{"compound": "ruthenium", "space_group": "P63/mmc, hexagonal", "system": "C-S pair (interstitial C and S on Ru's site), 96-site supercell, pair distance 2.45 Å, no shared host neighbors, C coordinated to 5 Ru", "method": "RPBE on rescaled r2SCAN geometries", "remark": "not checked against measurements; the interaction reaches far, so further shells and periodic images may matter", "binding energy of the complex (positive if association is favoured) [eV]": 0.462}
{"compound": "gallium nitride", "system": "B–Be defect pair (B_Ga–Be_Ga), charge 0, spin 1/2, about Cs symmetry, nucleus: B with 4 N at 1.60 to 1.67 Å, part of the defect, 1.6 Å from the atom with the most spin", "method": "r2SCAN on HSE06 geometries", "remark": "in a test radical the isotropic part was over 25% off the all-electron value", "isotropic ¹¹B hyperfine coupling constant [MHz]": -25.2, "axial part b of the boron-11 hyperfine tensor (where A∥ = a + 2b) [MHz]": 2.42}
{"compound": "Ir atom dissolved interstitially in amorphous Y2O3", "system": "electron chemical potential at midgap", "method": "DD-PBE0 on r2SCAN geometries", "remark": "not checked against measurements; a learned potential made the glass", "most stable charge state [e]": 1}
{"compound": "baddeleyite-type hafnium oxide", "system": "Sc–Cu defect pair (Sc_Hf–Cu_i), net spin moment: 0 μB for charge 0, 1 μB for charge -1, metastable defect configuration for charge 0", "method": "r2SCAN + one-dimensional multiphonon theory with HSE06 coupling", "remark": "one charge is never the lowest (negative U); from an extrapolated curve; such values missed their lab check badly, and real capture can be far faster", "direct MPE electron capture cross section at 300 K (initial charge 0) [cm²]": 3.6e-16}
{"compound": "ordered Ga0.75Al0.25P", "space_group": "P-43m, cubic", "system": "substitutional B impurity at the P site, ordered alloy, chemical potentials referenced to the elemental phases", "method": "HSE", "remark": "not converged with the cell's size; not checked against measurements", "charge-state 0 formation energy (EF at the VB maximum) [eV]": 4.33}
{"compound": "amorphous InGaO_x (In/Ga = 1/1)", "system": "O atom (bonded to 1 In and 2 Ga; 3.56 Å from the defect) at an O vacancy (charge 0; the missing O was bonded to 1 In and 2 Ga; nearest metals Ga at 1.5 Å, In at 1.6 Å, Ga at 2.6 Å, Ga at 3.3 Å and In at 3.4 Å)", "method": "r²SCAN", "remark": "such values missed their lab check; a learned potential made the glass", "¹⁷O quadrupolar coupling constant C_Q [MHz]": 5.28, "quadrupolar asymmetry": 0.66}
{"compound": "GaSb (space group F-43m) doped with 5.5×10²⁰ cm⁻³ S occupying 3.12% of the Sb sublattice", "system": "periodically repeated neutral impurity, at the pure host's r2SCAN+rVV10 lattice constants, SOC not included", "method": "LAK on r2SCAN geometries", "remark": "the same calculation in HSE06 missed its lab check", "absorption-edge blueshift of the pristine host in the rigid-band approximation (RBA) at equivalent electron doping [eV]": 0.501, "m*e,opt of the undoped host in the RBA at matched carrier density [m0]": 0.178, "bare plasma energy for the same number of electrons in the rigid bands of the undoped host [eV]": 2.06}
{"compound": "reaction Ni(acac)2* → Ni(acac)* + acac* on Al-terminated Ni2Al3(10-11)", "system": "acac: acetylacetonate", "method": "rev-vdW-DF2", "Ni–O distance in the transition state, breaking bond [Å]": 2.94, "absolute value of the transition-state imaginary frequency, frozen slab [cm-1]": 12, "net adsorbate charge at the transition state from Bader analysis [e]": -4.77, "ZPE difference between transition state and initial state [eV]": -0.01}
{"compound": "otherwise H-covered Si0.75Ge0.25(001)-2×1, strained to the lattice of Si (−1.0%)", "system": "reaction Cl* + H* → HCl(g) (recombinative desorption) at neighbouring atoms of two dimers in one row (Si-Cl and Ge-H), 2.36 nm² cell", "method": "rev-vdW-DF2//r2SCAN+rVV10", "remark": "r2SCAN+rVV10 missed its lab check on barriers; a lower path may exist; one random arrangement of the alloy; the saddle may be that of another motion", "forward reaction barrier, Ea,fwd [eV]": 2.47, "reverse activation energy from the adsorbed products [eV]": -0.10, "overall reaction barrier, maximum energy rise from any state to a subsequent state, including product desorption [eV]": 2.77}
{"compound": "AlN", "space_group": "P63mc", "system": "cleavage on the (01-12) plane, wurtzite structure, a corrugated cut whose sides interlock by 0.61 Å, with N outermost on both sides", "method": "r²SCAN", "remark": "this cut was chosen for its relaxed work, and a flat one may break fewer bonds; on a k-mesh that may miss the band edges", "calculated Eg with the two halves rigidly pulled apart by 0.15 Å [eV]": 4.79, "calculated Eg with the two halves rigidly pulled apart by 0.3 Å [eV]": 4.48, "calculated Eg with the two halves rigidly pulled apart by 0.45 Å [eV]": 4.01, "calculated Eg with the two halves rigidly pulled apart by 0.6 Å [eV]": 3.44, "calculated Eg with the two halves rigidly pulled apart by 0.66 Å [eV]": 3.20, "calculated Eg with the two halves rigidly pulled apart by 0.8 Å [eV]": 2.52}
{"compound": "HfO2/SiO2 on Si0.5Ge0.5(001) pseudomorphically strained to Si", "system": "O atom (bonded to 2 Si at 1.67 to 1.69 Å and 1 Hf at 2.48 Å; 0.6 Å into the amorphous SiO2 from the SiO2/HfO2 interface nearest the channel's lower face) in a stack", "method": "HSE", "remark": "one small model of the interface; the alloy is an ordered stand-in", "ground-state IAO charge of O [e]": -0.91}
{"compound": "Ta2C", "space_group": "P-3m1", "system": "dissolved Sn, rich limits set by the pure elements or spontaneous vacancies, ignoring other compounds", "method": "PBEsol on r2SCAN geometries", "remark": "not checked against measurements", "activation energy for interstitial diffusion at equilibrium under Ta-rich conditions, referenced to the most stable site [eV]": 8.16, "activation energy for interstitial diffusion at equilibrium under C-rich conditions, referenced to the most stable site [eV]": 9.16}
{"compound": "host oxygen atom close to the GeO2/Ge(001) interface", "system": "0.6 Å into the amorphous GeO2 from interface 1, total charge +1, reaction: H in a bond of the channel → H on the interface's O", "method": "HISS", "remark": "one path at one site in one model; an end point may not be fully relaxed; the path dips below its start; the reactants have a lower arrangement; not checked against measurements", "energy of reaction (final minus initial state) [eV]": -1.39}
{"compound": "supported Nb_5 cluster on a single layer of MoTe2", "system": "lowest-energy structure found, unreacted with the surface", "method": "rev-vdW-DF2", "remark": "the same calculation in r2SCAN+rVV10 missed its lab check; rests on an intact structure that is metastable against reacting with the surface", "binding energy per atom relative to isolated adatoms (positive = bound) [eV]": 2.49, "energy cost of splitting off one atom as an isolated adatom [eV]": 3.71, "energy to split into supported clusters of 3 and 2 atoms [eV]": 4.50}
{"compound": "β-Si3N4(0001) with surface densities of 6.0 nm⁻² for NH2 and 6.0 nm⁻² for NH", "system": "band of the skeletal bend at Si bonded to C, N and two O (mixed with the skeletal bend at C bonded to two C and Si; skeletal bend at CH bonded to two C; the 2nd highest in wavenumber of 3 such; one mode per cell) at the reacting site after the step N-H* + SiPh(OMe)3 → N-SiPh(OMe)2* + MeOH, 1.5 nm² supercell", "method": "GGA-PBEsol", "remark": "not checked against measurements; the product may have lower forms; less sure, as it couples to atoms that were held", "IR intensity per cell from the dynamic dipole normal to the surface [km/mol]": 28}
{"compound": "gas-phase dissociation Mo(CO)(PMe3) → Mo(PMe3) + CO", "method": "CCSD(T)//ωB97X-D3(BJ)", "remark": "not checked against measurements; some of this molecule's thresholds have a large triples correction; a ground state's spin is unsure", "bond dissociation energy (BDE) at 0 K [eV]": 1.62}
{"compound": "Si-O scission of Si(CF3)(OH)2-OSiH3 by H2O aided by H3PO4 in water, modelling a low-k film or a silane-derived monolayer", "system": "extra explicit waters: 3, etchant: 1 M, mechanism: associative", "method": "ωB97M-V/SMD//B3LYP-D4", "remark": "this method missed its lab check", "gas-phase ΔEel part of the activation Gibbs energy at 25 °C [kJ mol⁻¹]": 27.2, "continuum solvation component of the Gibbs free energy barrier at 25 °C [kJ mol⁻¹]": -31.7, "ZPE correction to the activation free energy at 25 °C [kJ mol⁻¹]": -1.4, "thermal enthalpy component of the free energy barrier at 25 °C [kJ mol⁻¹]": -1.8, "contribution of the entropy of activation to ΔG‡ at 25 °C (−TΔS‡) [kJ mol⁻¹]": 61.7}
{"compound": "fluorine-terminated m-HfO2(-111) with a F surface density of 18.3 nm⁻²", "system": "top Hf atom (originally bonded to 6 F; already out on the surface, 6.3 Å from its lattice site) carrying 2 hfac (the surface has 2 F fewer), reconstructed surface, 1.31 nm² cell", "method": "r2SCAN+rVV10", "remark": "crowded by its periodic images; the surface has many rebuilt forms, and lower ones may exist; the surface is metastable, as it has a lower form", "Bader charge of the Hf atom [e]": 2.85, "combined Bader charge of the ligands [e]": -1.24, "outward movement of the Hf atom [Å]": -0.16, "shortest hafnium–surface bond length [Å]": 2.06, "number of bonds still linking the Hf atom to the surface": 3}
{"compound": "amorphous GaZnO_x (Ga/Zn = 1/1)", "system": "Zn atom (bonded to 3 O and 1 H; to 4 O without the defect; 1.73 Å from the defect) at an O vacancy holding one H (charge +1; as H on metal; the missing O was bonded to 2 Ga and 1 Zn; nearest metals Ga at 1.6 Å, Ga at 2.0 Å, Zn at 2.5 Å, Zn at 3.1 Å and Zn at 3.3 Å)", "method": "r²SCAN", "remark": "such values missed their lab check; a learned potential made the glass", "nuclear quadrupole coupling constant C_Q of ⁶⁷Zn [MHz]": -20.4, "quadrupolar asymmetry": 0.89}
{"compound": "h-boron nitride", "space_group": "P63/mmc, hexagonal", "system": "Si–vacancy defect pair (Si_B–V_B), at the experimental lattice parameters, charge state 0", "method": "r²SCAN", "N Bader charge (one atom, 2.8 Å from the defect center) [e]": -2.22, "B Bader charge (one atom, 3.0 Å from the defect center) [e]": 2.20, "B Bader charge (one atom, 3.3 Å from the defect center) [e]": 2.22, "N Bader charge (one atom, 3.3 Å from the defect center) [e]": -2.23, "mean Bader charge per atom for 2 B atoms lying 3.4 Å from the defect center [e]": 2.21, "B Bader charge (one atom, 3.5 Å from the defect center) [e]": 2.22}
{"compound": "4H-silicon carbide", "system": "P–S defect pair (P_Si–S_C), lowest-energy configuration for each charge state", "method": "HSE", "remark": "not checked against measurements", "lowest principal value of the elastic dipole tensor for q = +1, EF = E_VBM (positive = expansive) [eV]": 8.1, "P2 (principal elastic dipole components ordered P1 ≤ P2 ≤ P3, positive = expansive), q = +1, EF = E_VBM [eV]": 12.6, "P_max(q = +1, EF = E_VBM), largest eigenvalue of the elastic dipole tensor (positive = expansion) [eV]": 21.3}
{"compound": "HCOO adsorbed on Ir(211) precovered with 1.6 acac per nm²", "system": "1.82 nm² cell, acac: acetylacetonate", "method": "rev-vdW-DF2", "remark": "this method missed its lab check on clean surfaces; the layer rearranges into a lower form than its reference; the search may have missed a lower arrangement of the layer; the clean surface's cell may differ in width", "change in adsorption energy relative to the clean surface (positive = weaker binding) [eV]": 0.04}
{"compound": "cleavage of the Sc-O bond in Sc(OH)2(H2O)-OSi(OH)3 (a model cluster for Sc silicate) by aqueous HCl", "system": "reactants plus 3 explicit H2O, preformed etchant complex conc. 1 M, incoming group attaches to the metal first", "method": "LC-ωPBE-D3(BJ)/SMD//B3LYP-D4", "remark": "this method missed its lab check; includes the metal's uptake of water; the metal may hold too few waters; forms with a further bridge, which can be much lower, were left out", "Gibbs free energy of association of the separated reactants into the reactant complex at 25 °C [kJ mol⁻¹]": -94.8, "relative Gibbs energy of TS1 (Sc-Cl formation, 25 °C, separated reactants taken as zero) [kJ mol⁻¹]": -68.5, "Gibbs free energy of the first intermediate (bond intact, new non-water ligand on the metal) relative to the separated reactants at 25 °C [kJ mol⁻¹]": -86.7, "Gibbs free energy of TS2 (2 H transfers) relative to the separated reactants at 25 °C [kJ mol⁻¹]": -55.7, "Gibbs free energy change at 25 °C from the separated reactants to the second intermediate, with the bond intact and a new non-water ligand on the metal center [kJ mol⁻¹]": -66.5, "Gibbs free energy change from the isolated reactants to transition state 3 (scandium–oxygen bond scission) at 25 °C [kJ mol⁻¹]": -41.3}
{"compound": "atomic hydrogen adsorbed on rhodium (211) with hydrogen preadsorbed at 10.1 atoms/nm²", "system": "1.78 nm² surface supercell", "method": "optB88-vdW//rev-vdW-DF2", "remark": "the same calculation in rev-vdW-DF2 missed its lab check on clean surfaces; the clean surface's cell may differ in width", "change in adsorption energy relative to the clean surface (positive = weaker binding) [eV]": 0.18}